Q: What does DFT (PBEsol) give for an isolated Sn adatom at the A-type step (square microfacet) of Ti(0001) (remark: the same calculation in r2SCAN+rVV10 missed its lab check on barriers)?
A: The hop barrier for an adatom attached at the step's foot, moving along the step is 0.219 eV, the barrier for adatom descent by rolling over the step edge, from the upper-edge site is 1.089 eV and the downhill exchange barrier at the step, from the upper edge is 0.158 eV.

Q: What does DFT (PBEsol) give for a lone Hf adatom on stepped Pd(111) at the B step (triangular microfacet) (remark: the same calculation in r2SCAN+rVV10 missed its lab check on barriers; the adatom is metastable, as it's lower once it enters or rearranges the surface; a lower route may have been missed; the program warned about an electronic state)?
A: The hop barrier for an adatom attached at the step's foot, moving along the step is 0.456 eV.

Q: What does DFT (PBEsol) give for a lone Fe adatom on stepped Zn(0001) at the B step (triangular microfacet) (remark: the same calculation in r2SCAN+rVV10 missed its lab check on barriers; the adatom is metastable, as it's lower once it enters or rearranges the surface; it may sink or react before it hops)?
A: The hop barrier for an adatom attached at the step's foot, moving along the step is 0.224 eV.